monoclinic SnSi₃CGe₃ in Cm, -1.5% equibiaxial strain in (001)
functional: DFT-PBE
maximum distance from Ge to its first-shell neighbors: 2.655 angstrom
strain component in the direction normal to (001): 1.197 %

monoclinic Sn₃PbGe₄Si₄ in Cm, [010] axis strained uniaxially by -1%
functional: DFT-r2SCAN
maximum distance from Ge to its first-shell neighbors: 2.662 angstrom
mean lateral strain ε_lat: 0.211 %

monoclinic IrCoGeSi in P2₁, [100] axis strained uniaxially by +1.5%
functional: DFT-PBE
maximum distance from Ge to its first-shell neighbors: 3.019 angstrom
mean lateral strain ε_lat: -0.457 %

CsRbGe2Cl6 in Pm, +1.6% uniaxial strain along [100]
functional: DFT-PBEsol
maximum distance from Ge to its first-shell neighbors: 2.338 angstrom
mean lateral strain ε_lat: -0.484 %

orthorhombic Sn₂GeSi in Pmm2, +1.5% equibiaxial strain in (100)
functional: DFT-r2SCAN
maximum distance from Ge to its first-shell neighbors: 2.673 angstrom
strain component in the direction normal to (100): -0.786 %

SnGeSe2 in Pmn21, +0.8% biaxial strain in the (010) plane
functional: rev-vdW-DF2
maximum distance from Ge to its first-shell neighbors: 2.645 angstrom
strain component in the direction normal to (010): -0.388 %

orthorhombic barium monogermanide (BaGe) in Cmcm, [001] axis strained uniaxially by -1%
functional: DFT-PBEsol
maximum distance from Ge to its first-shell neighbors: 2.607 angstrom
mean lateral strain ε_lat: 0.206 %

Co2SiGe in Pmc21, -1.6% uniaxial strain along [100]
functional: DFT-PBE
maximum distance from Ge to its first-shell neighbors: 2.675 angstrom
mean lateral strain ε_lat: 0.516 %

Si2GeO6 in C222, +2.25% biaxial strain in the (001) plane
functional: DFT-PBEsol
maximum distance from Ge to its first-shell neighbors: 1.736 angstrom
strain component in the direction normal to (001): -2.893 %

orthorhombic Ti₂Ta₂Si₃Ge in Pmm2
functional: DFT-PBE
maximum distance from Ge to its first-shell neighbors: 2.995 angstrom

GeSiN2O in Cm, -1.5% biaxial strain in the (100) plane
functional: DFT-PBEsol
maximum distance from Ge to its first-shell neighbors: 1.838 angstrom
strain component in the direction normal to (100): 0.302 %

orthorhombic germanium disulfide (GeS₂) in Ibam, +2.4% equibiaxial strain in (001)
functional: r²SCAN+D3(BJ)
maximum distance from Ge to its first-shell neighbors: 2.228 angstrom
strain component in the direction normal to (001): -0.050 %

RuNiGeSi in Pmn21, -3% uniaxial strain along [100]
functional: DFT-r2SCAN
maximum distance from Ge to its first-shell neighbors: 2.699 angstrom
mean lateral strain ε_lat: 0.783 %

Pd4GeSi3 in Pm, +1.2% biaxial strain in the (001) plane
functional: DFT-PBEsol
maximum distance from Ge to its first-shell neighbors: 2.860 angstrom
strain component in the direction normal to (001): -1.190 %

Ge3Si3N8 in Pm, -1.5% biaxial strain in the (100) plane
functional: DFT-PBE
maximum distance from Ge to its first-shell neighbors: 1.860 angstrom
strain component in the direction normal to (100): 1.146 %

orthorhombic Pb₂GeSi₅ in Cmm2, [001] axis strained uniaxially by +0.8%
functional: DFT-PBE
maximum distance from Ge to its first-shell neighbors: 2.700 angstrom
mean lateral strain ε_lat: -0.223 %

SnGeSSe in P21/m, -0.5% biaxial strain in the (001) plane
functional: rev-vdW-DF2
maximum distance from Ge to its first-shell neighbors: 2.638 angstrom

monoclinic CoNiGeSi in P2₁/m, -3% equibiaxial strain in (001)
functional: DFT-PBEsol
maximum distance from Ge to its first-shell neighbors: 2.621 angstrom
strain component in the direction normal to (001): 3.320 %

GeSi3 in Pmn21, +1.5% biaxial strain in the (010) plane
functional: DFT-PBEsol
maximum distance from Ge to its first-shell neighbors: 2.417 angstrom
strain component in the direction normal to (010): -0.692 %

SnGe2Se3 in C2/m, at 1.5 GPa
functional: DFT-PBE
maximum distance from Ge to its first-shell neighbors: 2.901 angstrom
relative change in volume ΔV/V0: -2.739 %

orthorhombic GeSiO₄ in Cmmm
functional: DFT-PBE
maximum distance from Ge to its first-shell neighbors: 1.955 angstrom

orthorhombic NbSi₃C₂Ge₂ in Amm2, at 10 GPa
functional: DFT-PBEsol
maximum distance from Ge to its first-shell neighbors: 2.510 angstrom
relative change in volume ΔV/V0: -6.735 %

orthorhombic Sn₂GeSiO₈ in Cmm2, +3% equibiaxial strain in (010)
functional: DFT-PBE
maximum distance from Ge to its first-shell neighbors: 2.067 angstrom
strain component in the direction normal to (010): -1.016 %

monoclinic PtPdNi₂Ge₄ in Pm, -1.2% equibiaxial strain in (001)
functional: DFT-PBEsol
maximum distance from Ge to its first-shell neighbors: 2.865 angstrom
strain component in the direction normal to (001): 1.337 %